First-principles data

rhombohedral Ag1 In1 Se1 Te1 (R3m), +2.4% biaxial strain in the (0001) plane
functional: GGA-PBEsol
mean atomic volume: 31 Å³ per atom

monoclinic Cl4 Fr1 K2 Rb1 (P2/m)
functional: GGA-PBEsol
mean atomic volume: 35 Å³ per atom

triclinic Br2 Cu1 Fe1 I2 (P1), +2% biaxial strain in the (001) plane
functional: r2SCAN+rVV10
remark: doubtful
hole effective mass (harmonic mean over directions): 1.885 m₀

monoclinic Fe1 O6 Ru1 Sr2 (C2/m)
functional: OFR2
net spin moment: 0.6 μB per atom

monoclinic Cd3 S2 Te1 (Cm), +3% biaxial strain in the (001) plane
functional: HSE
a: 7.705 Å
cell length b: 13.36 Å
lattice parameter c: 7.357 Å
density: 4.950 g/cc
⟨d_NN⟩: 2.621 Å
minimum first-shell distance around S: 2.557 Å

rhombohedral Al2 Mg3 O6 (R3m)
functional: HSE
calculated smallest valence-to-conduction band gap at the same k-point: 5.486 eV

cubic Co1 Ni1 Ti1 Zn1 (F-43m)
functional: GAM
lowest zone-center optical phonon frequency (negative if imaginary): 201.2 1/cm

Ni3Te4 (R-3m), on the lattice of Ni3Se4
functional: r2SCAN+rVV10
calculated energy gap: 0.0 eV

monoclinic S2 Sb1 Sc1 (C2/c)
functional: GGA-PBEsol
mean atomic volume: 23 Å³ per atom

tetragonal Cd1 K2 O4 Ti1 (I-4)
functional: MACE-MPA-0+D3(BJ) (machine-learned potential)
lowest zone-center optical phonon frequency (negative if imaginary): 77.08 1/cm

alpha′-Ag3In, +2.4% uniaxial strain along [111]
functional: DFT-LDA
density of states within about 0.2 eV of the Fermi energy: 0.303 states/eV per atom
mean carrier speed at the Fermi energy: 12.17 10⁵ m/s
total energy per atom referenced to zero strain: 4.567 meV per atom
σ (uniaxial, tension positive): 3.384 GPa

LuYMg6 (P4/mmm)
functional: PET-OMAD-S (machine-learned potential)
ΔE_f: 0.0 eV atom⁻¹

monoclinic Co2 Fe3 Mn2 Pt1 (C2/m), +3.6% uniaxial strain along [001], other dimensions held
functional: GGA-PBEsol
remark: doubtful
total energy per atom referenced to zero strain: 12.23 meV per atom

ScHfAu4Si2 (Amm2), -0.8% biaxial strain in the (001) plane
functional: SevenNet-l3i5 (machine-learned potential)
mean atomic volume: 18 Å³ per atom

rutile VO2 (P42/mnm), +4.5% shear strain between [001] and [100]
functional: LDA+SOC
net spin moment: 0.3 μB per atom

hexagonal In1 Pd3 Sn2 (P-6m2), at 2 GPa
functional: GGA-PBEsol
mean atomic volume: 20 Å³ per atom

SbS2H (R3m)
functional: rVV10
ΔE_f: 0.4 eV atom⁻¹

monoclinic Al1 As6 Ga1 In4 (Cm), -1.6% biaxial strain in the (001) plane
functional: PET-MAD-S 1.6+D3(BJ) (machine-learned potential)
mean atomic volume: 26 Å³ per atom

Mg3STe2 (P3m1)
functional: r²SCAN
mean atomic volume: 30 Å³ per atom

rhombohedral Bi1 Fe1 In2 O6 (R3)
functional: MACE-MPA-0 (machine-learned potential)
remark: not the ground state
mean atomic volume: 13 Å³ per atom

cubic Ag3 Na1 Te4 V1 (P-43m)
functional: DFT-LDA
density of states within about 0.2 eV of the Fermi energy: 0.418 states/eV per atom
spin polarization ratio near the Fermi energy: 99.98 %
maximum local spin moment: 1.166 Bohr magnetons

rhombohedral Al7 As2 P1 Sb4 (R3m)
functional: GGA-PBEsol
mean atomic volume: 26 Å³ per atom

HP1-silicon(IV) sulfide
functional: r2SCAN+rVV10
hole effective mass (harmonic mean over directions): 1.643 m₀

hexagonal B4 C4 Li1 Na3 (P-6m2)
functional: AM05
remark: doubtful: it includes the strain energy of another functional's geometry
ΔE_f: 0.0 eV atom⁻¹

triclinic C16H10CdN4O2 (P-1)
functional: r2SCAN+D3(BJ)
bulk modulus: 17 GPa

MgIrRhAl (F-43m), +3% biaxial strain in the (001) plane
functional: HSE
calculated energy gap: 0.0 eV

cubic Br6 Rb2 U1 (Fm-3m)
functional: HLE17
net spin moment: 0.2 μB per atom

tetragonal Hf5 Mo1 Ru4 (P4/mmm)
functional: GGA-PBEsol
elastic stiffness c33: 362.3 GPa
elastic stiffness c44: 82.60 GPa
Voigt-Reuss-Hill Poisson ratio ν_VRH: 0.298
longitudinal sound velocity v_l (polycrystalline): 4.895 km/s
v_t (polycrystal): 2.624 km/s
θ_D from elastic constants: 341.0 K

orthorhombic Ni1 Pd3 (Cmmm)
functional: GGA-PBEsol
bulk modulus: 205 GPa

trigonal Cr3 Fe2 Pt1 (P3m1)
functional: MACE-MPA-0 (machine-learned potential)
mean atomic volume: 13 Å³ per atom

tetragonal Al1 Fe3 Nb2 (P4/mmm)
functional: GGA-PBEsol
density of states within about 0.2 eV of the Fermi energy: 0.711 states/eV per atom
spin polarization ratio near the Fermi energy: 60.20 %
maximum local spin moment: 1.076 Bohr magnetons
MCA energy (positive for easy-axis anisotropy): 0.004 meV per atom
K_MCA (> 0 for an easy axis): 0.045 MJ/m³
orbital moment of the most magnetic element: 0.007 Bohr magnetons

hexagonal Cu1 Ge1 Tm1 (P63mc), -2.4% uniaxial strain along [11-20]
functional: SevenNet-0 (machine-learned potential)
mean atomic volume: 18 Å³ per atom